First-principles data

Compound  Symmetry  Case  Theory  Remark  Result
gaseous OsCp2⁺  -  doublet, cation of: bis(cyclopentadienyl)osmium  ωB97X-D3(BJ)  -  zero-point energy 4.672 eV
organosilicate glass (SiCOH) with CH2 as a quarter of its bridges (modelled as Si32C16O48H32)  -  reaction Si-O + NH3 → Si-NH2 + H-O of one molecule with one Si-O bond, at one 1.62 Å bond picked for a low product, with the attacked Si bonded to 4 O, and the leaving O to 2 Si at an angle of 131° to the bond  r2SCAN on r2SCAN+rVV10 geometries  barely checked against measurements; the glass is a bond-switching model; probably about 0.2 eV too low, to judge by coupled cluster on molecules  transition-state energy (relative to the free gas and the empty glass) 2.67 eV; activation barrier (from the molecule's lowest state beside the bond) 2.94 eV
α-quartz SiO2(0001) with 9.7 F per nm²  -  recoil ejection of O from the surface, single recoil event of 12.62 eV, O knocked outward at 0° to the surface normal, starting 1.87 Å below the highest atom, 2 O-Si bonds to the substrate, 1.44 nm² supercell at 0 K  r2SCAN molecular dynamics  -  gain in potential energy (at 4.5 fs) 2.18 eV; gain in potential energy (at 9.67 fs) 5.15 eV; gain in potential energy (at 16.24 fs) 7.76 eV; gain in potential energy (at 25.05 fs) 8.88 eV; gain in potential energy (at 34.27 fs) 9.96 eV; gain in potential energy (at 48.98 fs) 10.77 eV
silver adatom on tungsten (110)  -  -  transition-state theory on r2SCAN+rVV10  this method missed its lab check on barriers  rate per path of hopping in the easiest direction (25 °C) 1.2e+08 s⁻¹; rate per path of hopping in the easiest direction (100 °C) 6.3e+08 s⁻¹; rate per path of hopping in the easiest direction (250 °C) 4.3e+09 s⁻¹; rate per path of hopping in the easiest direction (400 °C) 1.2e+10 s⁻¹
InGaZnO₄ in the amorphous state  -  O atom (bonded to 3 In and 1 Zn at 1.94 to 2.25 Å), quenched, defect-free, sample ID 3  r2SCAN with semicore states  such values missed their lab check; a learned potential made the glass  quadrupole coupling C_Q of ¹⁷O -1.60 MHz
clean Mo(110) compared with amorphous SiO₂ with an OH density of 4.1 nm⁻²  -  initial uptake of MoCl5 after the inhibitor pinacolborane (100 Pa; a full layer wherever it stays), 10 Pa precursor partial pressure  transition-state theory on optB88-vdW//r2SCAN+rVV10 (no better than guessing on published processes)  r2SCAN+rVV10 missed its lab check on sticking probabilities; first steps on ideal surfaces, not a film's selectivity; one patch of a glass that a learned potential made; the limits are for a further step that takes 1 s or no time; the slab has a lower form; this approach missed its lab check on selectivity; uptake on Mo(110) is rough; uptake on SiO2 is rough  lower limit of log10 of the uptake rate on Mo(110) over that on SiO2 (400 °C) -3.7; lower limit of log10 of the uptake rate on Mo(110) over that on SiO2 (550 °C) -5.6; upper limit of log10 of the uptake rate on Mo(110) over that on SiO2 (400 °C) 0.4; upper limit of log10 of the uptake rate on Mo(110) over that on SiO2 (550 °C) -2.7
amorphous phase of In-Ga-Zn-O with 2:1:1 cation stoichiometry  -  Zn atom (neighbours O at 1.84, 1.89 and 1.96 Å; nearest metal Ga at 3.03 Å), quenched, defect-free, sample ID 6  r2SCAN ΔSCF  not checked against measurements; a learned potential made the glass  core-level Zn 2p binding-energy shift (relative to its element's mean in the defect-free film) 0.45 eV
the gas-phase dissociative ionization e⁻ + CuCl(PF3) → Cu(PF3) + Cl⁺ + 2 e⁻  -  -  r2SCAN-D4//ωB97X-D3(BJ)  not checked against measurements  thermochemical threshold energy at 0 K 18.09 eV
Si  -  (Nᵢ + Hᵢ) complex, energetically preferred configuration in each charge state  HSE06  -  lowest principal value of the elastic dipole (positive if it expands the crystal) (charge 0) 2.8 eV; middle principal value of the elastic dipole (positive if it expands the crystal) (charge 0) 3.1 eV; highest principal value of the elastic dipole (positive if it expands the crystal) (charge 0) 19.6 eV
bare ruthenium(0001)  -  tetrakis(dimethylamido)titanium adsorbed on a full inhibitor layer of (dimethylamino)trimethylsilane (bound by SiMe3(NMe2) → SiC5H14N* + ½ H2; 1.9 per nm²), less one molecule per cell,, supercell area of 1.57 nm²  transition-state theory on r2SCAN+rVV10  not checked against measurements; with estimated vibrations  Arrhenius activation energy of molecular desorption (250 °C) 2.08 eV; log10 of the prefactor of molecular desorption in s⁻¹ (250 °C) 23.8; log10 of the rate constant of molecular desorption in s⁻¹ (150 °C) -1.0; log10 of the rate constant of molecular desorption in s⁻¹ (250 °C) 3.8; log10 of the rate constant of molecular desorption in s⁻¹ (350 °C) 7.0
bare NiAl(110) surface  -  Si atom (bonded to 3 H, and to 2 Ni of the surface; one of 2 alike) of intact adsorbed Si2H6, coverage = 1.08/nm2  RPBE ΔSCF on r2SCAN+rVV10 geometries  not checked against measurements; partly dissociated, with a bond stretched by over 18%  core-level Si 2p3/2 binding-energy shift (relative to Si bonded to 3 H and Si in gaseous Si2H6, after adding the adsorbate-free surface's work function) -2.06 eV
layered hexagonal Al₀.₈₃Sc₀.₁₇N alloyed with In (4.17% of the cation sublattice), flat layers imposed  -  zero stress, one Al₃₈Sc₈In₂N₄₈ special quasirandom structure (SQS)  r2SCAN+rVV10  not checked against measurements  lattice constant a 3.376 Å; lattice constant c 4.259 Å
(111)-oriented polar orthorhombic HfO₂ (space group Pca2_1) between short-circuited molybdenum-terminated MoN(0001) electrodes  -  6 cation planes thick, NiAs-type MoN strained to fit the film, abrupt single-domain model, polarization counted from cubic fluorite, at the interface that the polarization points toward  r2SCAN+rVV10  not checked against measurements; the electrode is strained by up to 5.9%  distance from the film's outermost cations to the electrode's first plane 2.76 Å; buckling of the electrode's first plane 0.20 Å; Bader charge of the nearer half of the electrode 0.71 e/nm²; mean Bader charge of the film's outermost O -1.31 e; greatest height of the film's O beyond its outermost cations 1.11 Å
activated complex in the gas-phase reaction between CH₃CH₂OH and cyclic OSiH₂OSiH₂OSiH₂ yielding CH₃CH₂OSiH₂OSiH₂OSiH₂OH  -  singlet path; second reactant: a molecular model of a siloxane ring of three Si; surface modeled: silica  ωB97X-D3(BJ)  -  magnitude of the imaginary frequency 825 cm-1; total Hirshfeld charge on the first reactant's atoms 0.22 e
conversion of adsorbed Ti(N(CH₃)₂)2Cl₂ and AlH₃ species into adsorbed Ti(N(CH₃)₂)2Cl and AlH₃Cl species on Al₃Ti(110) with Al termination  -  -  harmonic transition-state theory on r2SCAN+rVV10//rev-vdW-DF2  the same calculation in rev-vdW-DF2 missed its lab check on barriers  log10 of the forward rate constant in s⁻¹ (200 °C, per site at unit coverages) 6.0; log10 of the forward rate constant in s⁻¹ (300 °C, per site at unit coverages) 7.3; log10 of the forward rate constant in s⁻¹ (400 °C, per site at unit coverages) 8.2; log10 of the backward rate constant in s⁻¹ (300 °C, per site at unit coverages) 5.0
a free-standing (011) film of 8 cation layers cut from polar orthorhombic (Pca21) Hf0.5Zr0.5O2  -  polar axis c, Hf and Zr in alternate planes, at +1.5% biaxial strain, with 1 × (OH⁻ added on the positive face and H⁺ added on the negative face) per 39 Å² cell  PBEsol on r2SCAN+rVV10 geometries  not checked against measurements; sensitive to the arrangement of H  vacuum level at the polarization's positive face minus that at its negative face 1.29 eV
aqueous oxidation of the Si-Si bond of Si(OH)-Si at a corner of a ten-atom cage cut from silicon and capped with H, as on a (111) face (a cluster model of silicon) by H2O2  -  extra explicit H2O: 3, etchant: 1 mol/L, reaction type: multistep oxidation  ωB97M-V/SMD//B3LYP-D4  this method missed its lab check  Gibbs energy of the reactant complex relative to the separated reactants (25 °C) 17.5 kJ/mol; Gibbs energy of the first intermediate relative to the separated reactants (adduct, 25 °C) 81.4 kJ/mol; Gibbs energy of the second transition state relative to the separated reactants (H transfer, 25 °C) 90.8 kJ/mol; Gibbs energy of the second intermediate relative to the separated reactants (adduct, 25 °C) 71.8 kJ/mol; Gibbs energy of the third transition state relative to the separated reactants (Si-O forms, Si-Si breaks, O-O breaks and 2 H transfers, 25 °C) 92.4 kJ/mol; Gibbs energy of the product complex relative to the separated reactants (25 °C) -483.5 kJ/mol
HfO₂ on the Ga-terminated GaAs(001) surface  -  As atom (bonded to 4 Ga at 2.45 to 2.46 Å; 7.6 Å into the GaAs from the interface) in a stack  r2SCAN ΔSCF on HSE06 geometries  atoms' shifts narrowly missed their lab check; one small model of the interface  core-level As 3d binding-energy shift (relative to the mean line inside the GaAs) 0.00 eV
HfO2  Pca21  N on O's site, charge 0, spin 1/2, on the O site with 3 Hf at a mean 2.10 Å, about C1 symmetry, nucleus: O with 3 Hf at 2.04 to 2.16 Å, 2.67 Å from the atom with the most spin  HSE06  the electron may be partly the host's own  net p spin on the atom (in its PAW sphere) 0.036 electrons
gas-phase dissociative ionization e⁻ + HfCl3(NEt2) → HfCl2(NEt2)⁺ (rearranged) + Cl + 2 e⁻  -  -  B2GP-PLYP-D3(BJ)//ωB97X-D3(BJ)  not checked against measurements  thermochemical threshold energy at 0 K 11.63 eV
polar orthorhombic (Pca21) ZrO2 with Ca on 3.12% of the cation sites and Mo on 3.12% of the cation sites  -  stress-free, one quasi-random Zr30CaMoO64 cell  r2SCAN  -  mean static permittivity (at fixed strain) 28.2; static permittivity along the long axis a (at fixed strain) 22.7; static permittivity along b (at fixed strain) 30.0; static permittivity along the polar axis c (at fixed strain) 31.8
bare molybdenum(110)  -  reaction [C6H5N]H* + MoOF4 → [C6H5N]MoOF3* + HF at a full inhibitor layer of aniline (bound by aniline → C6H6N* + ½ H2; 2.6 per nm²), 10 Pa gas pressure, 1.54 nm² cell  transition-state theory on r2SCAN+rVV10  not checked against measurements; each molecule is taken to wait as the bound ion; the adsorbed precursor is ionized, so this holds only at about one per cell; with estimated vibrations  Arrhenius activation energy of the reaction from the adsorbed state (400 °C) 1.86 eV; log10 of the prefactor of the reaction from the adsorbed state in s⁻¹ (400 °C) 12.0; log10 of the rate constant of the reaction from the adsorbed state in s⁻¹ (400 °C) -1.9
amorphous phase of In-Ga-Zn-O with 1:1:2 cation stoichiometry  -  In atom (neighbours O at 2.09, 2.10, 2.13, 2.25, 2.33 and 2.56 Å; nearest metal Zn at 3.21 Å; 3.46 Å from the defect) at interstitial H (charge 0; as H on metal; nearest metals Zn at 1.6 Å, Zn at 2.1 Å, Zn at 2.8 Å, Zn at 3.2 Å and In at 3.3 Å)  r2SCAN  a learned potential made the glass; the structure isn't a minimum in HSE06; this form is never the stable one in HSE06  net s spin on the atom (in its PAW sphere) -0.001 electrons; net p spin on the atom (in its PAW sphere) -0.001 electrons; net d spin on the atom (in its PAW sphere) 0.000 electrons
the reaction Rh(CO)4* → Rh(CO)3* + CO* on Rh(111)  -  -  harmonic transition-state theory on optB88-vdW//rev-vdW-DF2  the same calculation in rev-vdW-DF2 missed its lab check on barriers; a ligand is bound by another atom than usual; no saddle, as the path falls straight to the products  log10 of the forward rate constant in s⁻¹ (200 °C) 12.5; log10 of the forward rate constant in s⁻¹ (300 °C) 12.5; log10 of the forward rate constant in s⁻¹ (400 °C) 12.5
the reaction CH3CH2CHCH2* → CH3CHCHCH2* + H* on Ir(211)  -  -  rev-vdW-DF2  not checked against measurements  reaction energy (each species adsorbed separately) -0.85 eV
single-layer In₂S₃ with an α-In₂Se₃-type structure  -  at +2% biaxial strain, in a form with sixfold metals and the middle anion moved towards a lower metal, on the polar form's lattice  LDA  not checked against measurements  energy relative to the polar form 7.39 meV per 5-atom cell
monoclinic (P21/c) ZrO2  -  clamped to the polar phase's (011) plane at +2% biaxial strain, in its own lowest orientation  r2SCAN+rVV10  -  effective coordination number of Zr 6.7; mean bond length of Zr 2.140 Å; effective coordination number of O 3.4; mean bond length of O 2.136 Å
Cu2O(100) with 5.6 bridging OH per nm² (a model of copper's native oxide) versus amorphous SiO2 with 4.1 OH per nm²  -  initial uptake of HfCl4 after the inhibitor (dimethylamino)trimethylsilane (100 Pa; a full layer wherever it stays), precursor at 10 Pa  transition-state theory on r2SCAN+rVV10 (no better than guessing on published processes)  this method missed its lab check on sticking probabilities; first steps on ideal surfaces, not a film's selectivity; one patch of a glass that a learned potential made; the limits are for a further step that takes 1 s or no time; the slab has a lower form; this approach missed its lab check on selectivity; uptake on SiO2 may be too high; uptake on oxidised Cu is rough  lower limit of log10 of the uptake rate on oxidised Cu over that on SiO2 (150 °C) -5.8; lower limit of log10 of the uptake rate on oxidised Cu over that on SiO2 (250 °C) -4.1; upper limit of log10 of the uptake rate on oxidised Cu over that on SiO2 (150 °C) 0.8; upper limit of log10 of the uptake rate on oxidised Cu over that on SiO2 (250 °C) 0.5
product complex of the gas-phase protolysis Rh(CH2CHCH2)3 + CH3CH(CH3)OH → Rh(CH3CH(CH3)O)(CH2CHCH2)2 + CH3CHCH2  -  spin-zero state  ωB97M-V//ωB97X-D3(BJ)  not checked against measurements  enthalpy at 298 K relative to the separated reactants 6.4 kJ/mol
wurtzite Al₀.₆₇Sc₀.₃₃N(0001) film sandwiched between two Al(111) electrodes under short-circuit boundary conditions  -  8 cation planes thick, ordered alloy with zigzag chains of the rarer cation, fcc Al strained to fit the film, abrupt single-domain model, with 1/3 N removed and 1/3 O added for each outermost cation at its top interface, polarized away from the top interface  PBEsol on r2SCAN+rVV10 geometries  not checked against measurements; an electrode reconstructed in the reference capacitor; includes any change in the interface's reconstruction  energy change from the stoichiometric interface (relative to N2 and O2 at 0 K, uncorrected) -2.92 eV per N replaced
CeO₂  Fm-3m  CaF2 prototype, tensile axis ∥ [110], all other σij = 0  HSE06 on r2SCAN geometries  past the first instability in r2SCAN; on a coarse k-mesh that may miss the band edges  band gap (at r2SCAN's highest stress) 3.52 eV
gas-phase reaction RuHF2 → RuF + HF  -  -  transition-state theory on PBE0-D3(BJ)  not checked against measurements; the saddle lies below the separated products; spin-orbit coupling is treated only roughly  log10 of the high-pressure rate constant in s⁻¹ (200 °C) -5.0; log10 of the high-pressure rate constant in s⁻¹ (300 °C) -1.3; log10 of the high-pressure rate constant in s⁻¹ (400 °C) 1.3